r2SCAN on r2SCAN+rVV10 geometries gives an m-ZrO2 (-101) slab in vacuum (P21/c, 8 cation layers) (35 Å² surface cell, 1 NH3 added to each of the top and bottom faces) (remark: not checked against measurements; sensitive to the arrangement of H) an absolute difference in E_vac between the top and bottom surfaces of 0.01 eV.